Q: What does DD-r2SCANH give for FeKF₆ in R3̄ (on the lattice of KOsF6)?
A: The largest spin moment on one atom is 3.276 μB.

Q: What does MVS give for CeK₃As₂S₈ in P2₁/c?
A: The largest spin moment on one atom is 1.097 μB.